[DFT-PBEsol] tetragonal (P42/nmc) ZrO2 with S on 6.25% of the anion sites, stress-free, Zr32O60S4 cell (remark: the same calculation in r2SCAN+rVV10 missed its lab check; the tetragonal cell is distorted, and is tetragonal only on average): mean static k value at fixed strain = 34.4, minimum principal value of the static relative permittivity tensor at fixed strain = 22.1, intermediate principal value of the clamped static dielectric tensor = 37.0, maximum principal value of the clamped static dielectric tensor (constant strain) = 44.1
[DD-RSH-CAM] hexagonal CdSe, O_{i} defect: closest oxygen–selenium distance, charge state +1 = 1.70 Å, closest oxygen–selenium distance, charge state 0 = 1.75 Å
[transition-state theory on optB88-vdW//r²SCAN+rVV10] clean (110) facet of W, reaction HfCl4 → HfCl3* + Cl* at a full inhibitor layer of tris(dimethylamino)(methyl)silane (bound by SiMe(NMe2)3 → SiC5H15N2* + C2H6N*; 1.3 per nm²), in-plane cell area 1.48 nm², pressure of the gas 10 Pa (remark: not checked against measurements; a higher saddle may lie on the way; from a constrained structure, not a true saddle; the inhibitors move aside, over an unknown barrier; the top may be a constrained point on the way into the layer; with estimated vibrations): Arrhenius activation energy of the surface reaction starting from the adsorbed state at 250 °C = 0.85 eV, log10[k(250 °C)/s⁻¹] for the adsorbed precursor state reacting = 3.1, log10 of the probability of reaction per gas-surface collision at 250 °C = -8.9
[HSE06 on r²SCAN+rVV10 geometries] free-standing (011) slab of monoclinic (P21/c) HfO2 with 6 cation layers, nothing adsorbed on either face (remark: this method missed its lab check; the k-mesh can miss a band edge): ionisation energy from the bulk band edge (mean of both faces) = 7.01 eV
[ωB97X-D3(BJ)] gaseous SiPh(OMe)2⁻, singlet, anion of: dimethoxo(phenyl)silicon: Si–C interatomic distance (central atom to ligand) = 1.955 Å, smallest silicon–oxygen internuclear separation (central atom to ligand) = 1.737 Å, max. central atom-ligand distance d(Si-O) = 1.747 Å, smallest carbon–silicon–oxygen angle = 94 °, widest C–Si–O angle = 99 °, oxygen–silicon–oxygen angle = 101 °
[DFT-HSE06] trigonal Te [P3121], S on Te's site (remark: this method missed its lab check): only stable charge state = 0.00 e
[binary-encounter-Bethe (BEB) theory on Hartree-Fock orbitals with an ωB97M-V threshold] gaseous TaCl3(NEtMe), name: trichloro(ethylmethylamido)tantalum (remark: not checked against measurements; Hartree-Fock's electronic state may differ from DFT's): electron-impact ionization rate constant (Maxwellian EEDF, Te = 2 eV) = 6.4e-16 m³/s, electron-impact ionization rate constant (Maxwellian EEDF, Te = 3 eV) = 4.5e-15 m³/s, electron-impact ionization rate constant (Maxwellian EEDF, Te = 5 eV) = 2.9e-14 m³/s, electron-impact ionization rate constant (Maxwellian EEDF, Te = 10 eV) = 1.5e-13 m³/s
[TASK on r²SCAN geometries] R3m InGaZnO4 with 25% of the Ga atoms replaced by Ta (3.1×10²¹ cm⁻³), host crystal with unmixed Ga and Zn layers at its undoped r2SCAN lattice constants, regularly spaced neutral dopants, without spin-orbit effects (remark: the same calculation in HSE06 missed its lab check): Burstein–Moss shift of the undoped host at the same electron concentration in the rigid-band approximation = 1.906 eV, rigid-band electron optical effective mass of the undoped host at equal carrier density = 0.655 m_0, rigid-band unscreened plasma energy of the pristine host at equal electron density = 2.54 eV
[r²SCAN + T-matrix and Boltzmann transport] α-Al2O3 [R-3c], Fe on Al's site, charge +2, 3 unpaired electrons, no free-carrier scattering, 1e20 defects/cm³, averaged over directions (remark: this method missed its lab check on dopants that give free carriers; the defect's scattering is probably a little low; leaves out scattering by the defect's spin or reorientation): κL reduction at 300 K = 15 %, increase in thermal resistivity at 300 K = 4.4 m K/kW
[DFT-r2SCAN] B on Si's site with added H near the interface of HfO2/SiO2 on Si0.75Ge0.25(001) strained to Si, interface 1 (upper (001) face of Si0.75Ge0.25 under SiO2), 3.1 Å into Si0.75Ge0.25 (remark: one site in one model; not checked against measurements): passivation energy referenced to molecular H2 (negative = exothermic, EF at mid-gap of Si0.75Ge0.25) = 0.56 eV
[PBE0-D3(BJ)/SMD//B3LYP-D4] aqueous cleavage of the Si-O bond of SiF-O at a corner of the cage Si4O6, whose other corners bear H (a cluster model of SiO2) by water, extra explicit H2O: 3, medium: pure water, mechanism: associative (remark: this method missed its lab check): G(reactant complex) − G(separated reactants) at 25 °C = 24.6 kJ/mol, Gibbs free energy change at 25 °C from the separated reactants to transition state 1 (Si-O bond-forming step) = 32.6 kJ/mol, relative Gibbs energy of intermediate 1 (adduct, 25 °C, separated reactants = 0) = 12.6 kJ/mol, Gibbs free energy of the second transition state (H transfer) relative to the separated reactants at 25 °C = 20.1 kJ/mol, ΔG of the second intermediate vs. separated reactants (adduct, 25 °C) = 18.3 kJ/mol, G_rel of the product complex (25 °C, reference: infinitely separated reactants) = -72.2 kJ/mol
[DFT-PBEsol] zinc-blende InP [F-43m], Au on In's site, charge -2: isotropic on-site force constant of Au = 5.1 eV/Å²
[RPBE//rev-vdW-DF2] reaction Al(acac)I* → AlI* + acac* on Al-terminated θ-CuAl2(001), acac: acetylacetonate (remark: this method puts whole depositions too far uphill; the surface itself rearranges): reaction energy relative to isolated adsorbed species, without coadsorbate interactions = 0.40 eV
[rev-vdW-DF2 with HSE06 band edges] zinc-blende CdS [F-43m, no. 216], B_{Cd} defect, each chemical potential set to the energy per atom of the pure element (remark: not checked against measurements): ΔHf (EF = E_VBM + Eg/2) = 1.33 eV, favoured charge state with the Fermi energy at the middle of the band gap = 1 e
[HSE06 ΔSCF on r²SCAN+rVV10 geometries] (0001)-oriented crystalline SiO2 (α-quartz) with 9.7 geminal surface hydroxyls per nm², N atom (in a molecule with no bond to the surface; bonded to 2 H and 2 C; donating 2 H bonds to O) of intact adsorbed HNMe2, θ = 0.70 nm⁻² (remark: not checked against measurements): core-level N 1s binding-energy shift (relative to N bonded to H and 2 C in gaseous HNMe2) = 1.93 eV
[RPBE//r²SCAN+rVV10] H-terminated Si(110) except at the reaction site, reaction B(CH3)3(g) → B(CH3)2* + CH3* (dissociative adsorption) at two bonded surface atoms (bare Si and bare Si), periodic surface cell, 1.25 nm² (remark: not checked against measurements): E_ads before reaction (negative = bound) = 0.22 eV, energy of the product relative to the separated reactants = -0.93 eV